HSE06 on r2SCAN geometries run on In-Ga-O in the amorphous phase (In:Ga at. ratio 1:5), Ga atom (with a share of the trapped electrons; neighbours O at 1.91, 1.94, 2.05 and 2.14 Å; nearest metal In at 2.64 Å; 1.76 Å from the defect) at an O vacancy (charge 0; the missing O was bonded to 1 In and 2 Ga; nearest metals In at 1.5 Å, Ga at 1.8 Å, Ga at 2.5 Å, Ga at 3.4 Å and Ga at 3.7 Å) (remark: such values missed their lab check; a learned potential made the glass) finished: quadrupole coupling C_Q of ⁷¹Ga = 24.0 MHz, field-gradient asymmetry η = 0.44
HSE06 run on Si dangling-bond defect with one Si-Ge and two Si-Si back bonds near the interface between nitrided SiO2 and (110)-oriented Si0.75Ge0.25 epitaxially strained to Si, 1.0 Å into the Si0.75Ge0.25 from interface 2 (remark: one site in one model; this method failed its lab check on Si and SiC) finished: transition level above valence band of Si0.75Ge0.25 (0/-1) = 0.65 eV, transition level below conduction band of Si0.75Ge0.25 (0/-1) = 0.25 eV, transition level above valence band of amorphous SiO2 (0/-1) = 4.55 eV, transition level below conduction band of amorphous SiO2 (0/-1) = 2.92 eV